Computed values

BiO₇SbSn₂ (Imma, no. 74) / SevenNet-0 (machine-learned potential) / bulk modulus: 155 GPa
rock-salt SnTe (Fm-3m) / SevenNet-l3i5 (machine-learned potential) / bulk modulus: 39 GPa; vs measured: bulk modulus = 44.7 GPa (cubic, single crystal, 150 K, from single-crystal elastic constants)
Ge₂Si₉Sn (Fmm2, no. 42) / GFN1-xTB (tight binding) / bulk modulus: 76 GPa
BaSr3Si8 (R32) / r2SCAN+rVV10 / bulk modulus: 63 GPa
TaTiAl8 (P2/m) / EAM (force field) (remark: doubtful: it relaxed to a cell whose proportions differ from the given one's by over 8%) / bulk modulus: 63 GPa
AlGa₄InN₆ (Cm, no. 8) / MACE-MPA-0+D3(BJ) (machine-learned potential) / bulk modulus: 165 GPa
In₄MnNi₈Re₃ (Pm3̄m, no. 221) / SevenNet-l3i5 (machine-learned potential) / bulk modulus: 151 GPa
Cd₄HgTe₈Zn₃ (C2, no. 5) / Stillinger-Weber (force field) / bulk modulus: 46 GPa
CGeSi₁₄ (Pm, no. 6) / MACE-MPA-0 (machine-learned potential) / bulk modulus: 78 GPa
Cd₁₂SSe₉Te₂ (Cm, no. 8) / Stillinger-Weber (force field) / bulk modulus: 52 GPa
Co₆Cu₆P₇Zr₂ (Pm, no. 6) / PET-OMat-S (machine-learned potential) / bulk modulus: 145 GPa
Al₃BGaInP₆ (Cm, no. 8) / DFT (PBEsol) / bulk modulus: 88 GPa